Computed values

[HSE06+BSE] Sr2K2AsPO8 (Amm2), on the lattice of Sr2Ag2AsPO8: binding energy Eb of the lowest-energy direct exciton = 1.491 eV, refractive index at 589 nm including excitonic effects = 1.723